First-principles data

When Cl on the Se site in As2Se3 (#12) (4i Wyckoff site, 3 As neighbours, mean distance 2.62 Å, chemical potentials set to the elemental phases) is calculated with DFT-HSE06 (remark: not checked against measurements), the defect formation energy at mid-gap is -0.64 eV, the equilibrium charge state for a mid-gap Fermi level is 1 e, the defect formation energy ΔHD,q (q = +1, EF = EV) is -1.15 eV and the defect formation energy ΔHD,q (q = -1, EF = EV) is 0.48 eV.